First-principles data

We ran r²SCAN on Al substituting for Pb (site 3 of 7) in Pb7SSe4Te2 (space group Fmm2, no. 42) (on 1 of 14 sublattice sites) and found that its c-axis lattice parameter is 44.26 Å, its avg. dopant–NN distance (6 neighbors) is 3.108 Å and its relative change in volume per atom is -1.381 %.